Computed values

| compound | symmetry | theory | volume per atom [Å3/atom] |
|---|---|---|---|
| C5H13Cl3N2Mn | P21 | r2SCAN+D3(BJ) | 11 |
| BiCu2Mg2Sb | No. 115 | BEEF-vdW | 22 |